First-principles data

Calculations on an O atom (neighbours Zn at 1.85 Å (which has 3 O), Ga at 1.85 Å (4 O), Zn at 2.00 Å (4 O), Zn at 2.40 Å (4 O); 3.93 Å from the defect) at an O vacancy (charge +2; the missing O was bonded to 1 In and 3 Zn; nearest metals Zn at 2.2 Å, In at 2.3 Å, Zn at 2.3 Å, Zn at 2.9 Å and Zn at 3.7 Å) in amorphous indium gallium zinc oxide with an atomic ratio of In:Ga:Zn = 5:1:6 with LAK with a full core hole on r2SCAN geometries (remark: such values missed their lab check; a learned potential made the glass; includes a lasting rearrangement of the glass) yield a defect-induced shift of the same atom's O K-edge onset of 0.20 eV and a change in oxygen K-edge X-ray absorption centroid energy from that of the same atom without the defect of -0.21 eV.
With harmonic transition-state theory on r2SCAN+rVV10//rev-vdW-DF2, we obtain for the reaction Rh(MeCp)* + O* → Rh* + cyclo[C(CH3)(O)CHCHCHCH]* on Rh(100) (remark: the same calculation in rev-vdW-DF2 missed its lab check on barriers; a ligand is bound by another atom than usual; an adsorbate's ring lies on the surface, and has nearly left its metal; the saddle is only one stage's, and another may be higher; DFT didn't follow the whole path) a common logarithm of the rate constant of the forward reaction in s⁻¹ per site, at 200 °C and unit coverages of -9.7, a common logarithm of the rate constant of the forward reaction in s⁻¹ per site, at 300 °C and unit coverages of -5.8 and a common logarithm of the rate constant of the forward reaction in s⁻¹ per site, at 400 °C and unit coverages of -3.1.